MnPt2Zn (I4/mmm) by r2SCAN+SOC → magnetic anisotropy constant 5.64 MJ/m³, magnetic anisotropy energy 2.0 meV per magnetic atom
NaPu(CO3)2 (Pmc2_1, #26) by r2SCAN+U → net magnetic moment 0.00 μB/atom
WPd5Au4 (P4/mmm) by r2SCAN meta-GGA → electrons per atom (filled shells, W 5d) 4.8, band centre from the Fermi level (filled shells, W 5d) -2.97 eV, electrons per atom (filled shells, Pd 4d) 9.3, band centre from the Fermi level (filled shells, Pd 4d) -2.62 eV, electrons per atom (filled shells, Au 5d) 9.7, band centre from the Fermi level (filled shells, Au 5d) -4.13 eV
K2U3O8(IO3)4 (P-1, #2) by r2SCAN shifted to the HSE06 gap → refractive index at 589 nm (nearly perpendicular to the ab plane) 1.85, refractive index at 589 nm (at 37° from b) 1.99, refractive index at 589 nm (at 38° from a) 2.00